Calculated properties

At the r2SCAN level, Y3Ge4 in Cmcm shows an elastic shear modulus of 54 GPa and a Young's modulus (Y) of 133 GPa.
At the HSE06 level, Be6BN4 in R3m shows a calculated minimum direct band gap of 1.99 eV.
At the r²SCAN+rVV10 level, K2MgP2S6 in P21/c shows an elastic shear modulus of 6 GPa and a Young's modulus (Y) of 17 GPa.
At the r²SCAN+U level, Ni5MnO6 in P3112 shows an enthalpy of formation of -1.35 eV per atom.